NbTaAs2P2 (Cm, No. 8) by DFT-PBEsol → volume 16.6 Å³ per atom